Calculated properties

When B2 cesium chloride is calculated with DFT-LDA, the lattice constant a is 3.970 Å. In experiments on CsCl (Pm-3m), a = 4.11 Å (CsCl type, 298 K).